monoclinic ordered Ge0.5Si2.5N4 [Pm] / HSE06 / theoretical widest DOS gap near the Fermi level EF: 5.500 eV / theoretical highest occupied to lowest unoccupied eigenvalue gap: 5.500 eV
tetragonal LaCuOS [P4/nmm], neutral H interstitial, biaxially strained by +1% in the (001) plane, supercell of 32 atoms, pure-element chemical potentials / r2SCAN (remark: doubtful: it includes the strain energy of another functional's geometry) / formation energy: 2.66 eV
PdNiGeSi [Pmc21] / PET-OMat-S (machine-learned potential) / isotropic shear modulus μ (Hill approximation): 54.47 GPa / Young's modulus E in the Hill approximation: 144.6 GPa / Poisson's ratio (Voigt–Reuss–Hill average): 0.328 / isotropic aggregate VP: 5.251 km s⁻¹ / transverse sound velocity vt of the polycrystalline aggregate: 2.659 km s⁻¹ / elastic Debye temperature θD: 365.4 K
rhombohedral WSiC2 [R3m], vanadium-on-W substitution, on 1 of 7 sublattice sites / PBE / energy of substitution: -0.90 eV
triclinic SnGe2S5O [P1] / MACE-MPA-0+D3(BJ) (machine-learned potential) / ΔEf: -0.55 eV atom⁻¹
tetragonal LaPtGe [I41md], (1 1 0) surface, 4.6 Å thick film / PBEsol (remark: doubtful: it includes the strain energy of another functional's geometry) / surface energy: 1.10 J/m2
orthorhombic ordered In0.8Ga0.2Sb [Imm2], (1 0 0) surface, 4.6 Å thick film / PBEsol / electron affinity (EA): 3.80 eV
tetragonal PbSn4SeTe4 [I4/mmm] / PBE (remark: doubtful: it includes the strain energy of another functional's geometry) / ΔEf: -0.33 eV atom⁻¹
CdI2-type SnSe2, sheet, 1-layer-thick film / LDA / cleavage energy: 0.31 J/m2
monoclinic Al5InP3As3 [Cm], (0 1 0) surface, 17.9 Å thick film / LDA / ionization potential (IP): 5.37 eV
trigonal ZnFeTe2 [P-3m1], (11-20) surface, 8.3 Å thick film / PBEsol (remark: doubtful) / electronic DOS in a window of about ±0.2 eV centered on the Fermi energy: 0.947 states/eV per atom
D019 Fe3Ga [P63/mmc] / r2SCAN / net magnetization: 1.77 Bohr magnetons per atom
pyrochroite H2MnO2 [P-3m1], sheet, number of layers: 3 / rev-vdW-DF2 (remark: not the ground state) / net magnetization: 1.00 Bohr magnetons per atom
vacancy-ordered double perovskite Cs2SnCl6 / HSE06@PBE / theoretical Eg: 4.00 eV [observed: band gap 3.9 eV (vacancy-ordered double perovskite)]
monoclinic NbW2Mo [P2/m], (001) biaxial strain ε∥ = +1%, ordered-cell indexing / PBEsol / electronic DOS in a window of about ±0.4 eV centered on the Fermi energy: 0.452 states/eV per atom
wurtzite AlAs [P63mc], (10-10) surface, 13.9 Å thick film / PBEsol / electron affinity (EA): 3.96 eV [observed: AlAs (F-43m): electron affinity 3.5 eV (300 K)]
Li6Cl5Br [P2/m], neutral Li vacancy (site 4 of 4), 24-atom cell, from the pure elements / MS2 (remark: doubtful: it includes the strain energy of another functional's geometry) / formation energy: 4.79 eV
rhombohedral Y2Sc2InN5 [R3m], neutral Sc-on-Y antisite defect (site 1 of 2), periodic cell with 30 atoms / HSEsol / theoretical widest DOS gap near the Fermi level EF: 1.485 eV / theoretical highest occupied to lowest unoccupied eigenvalue gap: 1.485 eV
Ge4S2TeSe [Pc] / LDA / conduction-band effective mass: 0.32 mₑ
rhombohedral RuAl [R-3m], neutral vacancy on the Al sublattice, 32-atom supercell at -1.5% equibiaxial strain parallel to (111), Ru-rich growth conditions / PBEsol / formation energy: 3.15 eV
monoclinic ordered Al0.25Ga0.75N [Cm] / PET-OMat-S (machine-learned potential) / ΔEf: -0.75 eV atom⁻¹
orthorhombic MgCoO2 [Pmn21], (1 0 0) surface, 9.8 Å thick film / PBE0 (remark: not the ground state) / largest local magnetic moment (spin contribution): 2.494 μ_B
tetragonal Fe2CoNi [P4/mmm], (1 1 0) surface, 6.1 Å thick film / PBE / electronic DOS in a window of about ±0.2 eV centered on the Fermi energy: 0.864 states/eV per atom / spin polarisation of the electronic states near the Fermi level: -65.67 % / largest local magnetic moment (spin contribution): 2.875 μ_B
delafossite AgAlO2 [R-3m], Sc-on-Al substitution, on 1 of 7 sublattice sites / PBE / energy of substitution: -0.76 eV